DFT results

Au2Pb5 (R-3m), at 0.5 GPa / r2SCAN meta-GGA / lattice constant a: 4.746 Å / lattice constant c: 31.16 Å / density: 11.72 g/cm³ / mean distance to the nearest neighbour: 2.980 Å / shortest distance from Pb to its first shell of neighbours: 2.923 Å / longest distance from Pb to its first shell of neighbours: 3.580 Å
AsCl$_{5}$ (arsenic(V) chloride) (C2/m), at 2 GPa / HSE06+D3 / lattice constant a: 15.27 Å / lattice constant b: 7.862 Å / lattice constant c: 8.683 Å / density: 2.841 g/cm³ / mean distance to the nearest neighbour: 2.183 Å / shortest distance from As to its first shell of neighbours: 2.077 Å